Task: estimate the r2SCAN meta-GGA result for the (001) surface of PrAl3(BO3)4 [C2/c] (ending in O over O and B, from the bulk band edges) (remark: 4f levels left out).
Answer: electron affinity (EA) 1.75 eV

Task: estimate the HSE06 hybrid DFT result for Mg vacancy in MgCd2Te3 [Cc] (remark: further charges may be stable).
Answer: (0/2+) defect level above the top of the valence band 0.41 eV, (0/2+) defect level below the bottom of the conduction band 1.74 eV, (2−/0) defect level above the top of the valence band 0.78 eV and (2−/0) defect level below the bottom of the conduction band 1.37 eV

Task: estimate the r2SCAN meta-GGA result for the (10-11) surface of 2H-CuAlO2 [P63/mmc] (ending in half a plane of Al over O, from the bulk band edges).
Answer: electron affinity (EA) 1.84 eV

Q: What does HSE06 hybrid DFT give for F on O's site in Hf7ZrO16 [P-1] (site 2i at 0.24 0.95 0.36) (remark: further charges may be stable)?
A: The (0/+) defect level above the top of the valence band is 5.12 eV and the (0/+) defect level below the bottom of the conduction band is 0.46 eV.

Q: What does HSE06 hybrid DFT give for a (11-22) slab of CaSiTeO6 [No. 149] (top layer O, then O, from the bulk band edges)?
A: The IP is 8.92 eV.

Task: estimate the r2SCAN+U result for a (12-1) slab of La3VO5(OH)3 [No. 11] (top layer H (out of VOH), then O, H, O2H, O, VO (out of VOH) and La).
Answer: V magnetic moment (topmost sites, within atomic spheres) 0.71 Bohr magnetons

Q: What does r2SCAN with HSE06 band edges give for S at the P position in BeP2 [No. 15] (Wyckoff position 8f (0.17, 0.06, 0.92), at the chemical potential limit most favorable to the defect)?
A: The formation energy with the Fermi level at midgap is 1.79 eV.

Q: What does r2SCAN+U give for a random mixed crystal of LuRh0.5Ni0.5O3 [No. 62]?
A: The average Ni–O nearest-neighbor distance is 2.02 Å and the average Rh–O nearest-neighbor distance is 2.01 Å.

Task: estimate the DD-RSH-CAM result for Li on Cd's site in CdInPSe [R3m].
Answer: (−/0) defect level above the top of the valence band 0.05 eV and (−/0) defect level below the bottom of the conduction band 1.51 eV

Q: What does HSE06 hybrid DFT give for a random mixed crystal of Y0.625Lu0.375VO3 [No. 62]?
A: The theoretical VBM–CBM gap is 2.43 eV.

Q: What does r2SCAN+U give for a (010) slab of SrFe(PO4)F2 [No. 14] (top layer O, then Sr, from the bulk band edges)?
A: The IP is 6.20 eV.

Task: estimate the r2SCAN with HSE06 band edges result for Sn on the Ge site in Ag2SnGeS4 [No. 31] (growth conditions most conducive to defect formation).
Answer: formation energy with the Fermi level at midgap 0.26 eV

Task: estimate the r2SCAN+rVV10 result for a (10-11) slab of Bi2Te3-type In2Te3 [No. 166] (top layer Te, then In and Te).
Answer: surface energy σ 0.42 J/m^2

Task: estimate the r2SCAN meta-GGA result for the (101) surface of YbPdAl [Pnma] (ending in YbPd over Yb).
Answer: vertical relaxation of surface ytterbium (negative towards the centre of the slab) 0.01 Å and vertical relaxation of surface palladium (negative towards the centre of the slab) -0.20 Å

Q: What does CCSD(T) embedded in RPA+ give for Cl migration by the interstitial mechanism in AlN (wurtzite, charge -1) (remark: r2SCAN's barrier changed by +0.32 eV from the smaller supercell to the larger, so it may not be converged in the cell's size; r2SCAN's value in the smaller cell, where this and the later corrections are taken, differs from the larger cell's by 0.33 eV; this method missed its lab check)?
A: The energy barrier for diffusion within the (0 0 1) plane is 1.21 eV.

Task: estimate the HSE06 hybrid DFT result for a (100) slab of Dy2Mo2O7 [No. 88] (top layer half a layer of O, then half a layer of DyMo, half a layer of O and DyMoO3, from the bulk band edges) (remark: 4f levels left out).
Answer: electron affinity (EA) 3.16 eV

Q: What does r2SCAN meta-GGA give for the neutral Y vacancy in Y2OS2 [No. 14] (4e (0.36, 0.55, 0.25), Y-rich environment)?
A: The ΔEf without atomic relaxation is 11.08 eV and the change in net magnetic moment is 1 Bohr magnetons.

Task: estimate the r2SCAN meta-GGA result for the neutral P vacancy in Ca4BiO(PO4)3 [No. 11] (2e (0.03, 0.25, 0.9), P-rich environment).
Answer: ΔEf without atomic relaxation 16.54 eV and change in net magnetic moment 1 Bohr magnetons

Task: estimate the HSE06 hybrid DFT result for P at the Si position in K2NiF4-type Ca2SiO4.
Answer: (−/+) defect level above the top of the valence band 4.94 eV and (−/+) defect level below the bottom of the conduction band 1.19 eV

Q: What does r2SCAN with HSE06 band edges give for Sb at the Te position in gamma-TeO2 [No. 19]?
A: The number of unpaired electrons in the +1 charge state is 0.00, the number of unpaired electrons in the 0 charge state is 1 and the number of unpaired electrons in the -1 charge state is 0.00.

Q: What does r2SCAN+rVV10 give for a (21-30) slab of CsMgBr3 [No. 194] (top layer half a layer of Br, then Br (out of CsBr), Cs (out of CsBr), half a layer of Br and 2 Mg, from the bulk band edges)?
A: The electron affinity (EA) is 1.81 eV.

Q: What does r2SCAN meta-GGA give for a (100) slab of Th2NiB10 [No. 55] (top layer B, then Ni and, on the other side, top layer B, then B and ThB2)?
A: The mean E_surf is 2.52 J/m^2 and the azimuthally averaged mean surface stress (tensile > 0) is 1.6 N/m.

Task: estimate the r2SCAN with HSE06 band edges result for As at the P position in SrGe2P2 [No. 105] (growth conditions most conducive to defect formation).
Answer: formation energy at the VBM for charge state 0 0.07 eV

Task: estimate the r2SCAN meta-GGA result for the (100) surface of AlVO4 [I-4] (ending in half a plane of O over O).
Answer: vertical relaxation of surface oxygen (negative towards the centre of the slab) -0.13 Å

Q: What does DD-RSH-CAM give for Ca on the W site in CaWO4 [No. 88] (remark: further charges may be stable)?
A: The (−/0) defect level above the top of the valence band is 3.16 eV, the (−/0) defect level below the bottom of the conduction band is 4.18 eV, the (2−/−) defect level above the top of the valence band is 3.87 eV, the (2−/−) defect level below the bottom of the conduction band is 3.47 eV, the (4−/2−) defect level above the top of the valence band is 3.98 eV and the (4−/2−) defect level below the bottom of the conduction band is 3.36 eV.

Q: What does r2SCAN meta-GGA give for a (100) slab of Mn5GaSe8 [No. 216] (top layer half a layer of Ga, then Mn2Se2)?
A: The electron work function is 5.47 eV.

Task: estimate the HSE06 hybrid DFT result for a (011) slab of CuRhSiS4 [No. 74] (top layer half a layer of Rh, then Cu, from the bulk band edges).
Answer: IP 5.08 eV

Task: estimate the r2SCAN meta-GGA result for a (101) slab of Ba3In2O6 [No. 139] (top layer InO, then O).
Answer: surface energy σ 0.77 J/m^2

Task: estimate the r2SCAN with HSE06 band edges result for F at the O position in LaBiCu2O2Se2 [No. 99].
Answer: (0/+) defect level above the top of the valence band 1.01 eV and (0/+) defect level below the bottom of the conduction band 0.00 eV

Task: estimate the r2SCAN meta-GGA result for the Si-F pair (Si_Y–F_O) in cubic Y2O3.
Answer: metastable (+/2+) defect level above the top of the valence band 3.84 eV and metastable (0/+) defect level above the top of the valence band 3.28 eV

Task: estimate the r2SCAN with HSE06 band edges result for the O vacancy in pseudobrookite-type MgTi2O5 (Wyckoff position 8f (0, 0.05, 0.11), at the chemical potential limit most favorable to the defect) (remark: further charges may be stable).
Answer: formation energy at the VBM for charge state +2 -5.64 eV, formation energy at the VBM for charge state +1 -1.94 eV and formation energy at the VBM for charge state 0 2.06 eV

Task: estimate the r2SCAN meta-GGA result for the (001) surface of CaSc2S4 [Pnma] (ending in S over CaS, from the bulk band edges).
Answer: electron affinity (EA) 4.30 eV